Calculated properties

Compound; System; Theory; Remark; Result
a free-standing (110) film of 6 cation layers cut from rutile (P42/mnm) TiO2; 2×1 cell, bare, doped with 2 Al for Ti and 1 O vacancy per 38 Å² cell, dopants in the outermost cation layer; r²SCAN+rVV10; "not checked against measurements; the k-mesh can miss a band edge"; "IP (surface near the dopants) 7.22 eV; VBM depth below the far-side vacuum level 7.62 eV; electron affinity Eea of the film face nearer the dopant atoms 4.87 eV; χ (surface far from the dopants) 5.27 eV; calculated band gap Eg (counting any surface states) 2.35 eV"
polar o-phase (Pca21) HfO2 (111) film with 5 layers of metal ions and vacuum on both sides; c-axis polarization, substitution of 2 F for one O on both sides of the slab (4 per side, cell area 45 Å²); r²SCAN+rVV10; "the same calculation in HSE06 missed its lab check; the k-mesh can miss a band edge"; ionization energy from the bulk VBM at the negative polar surface 9.09 eV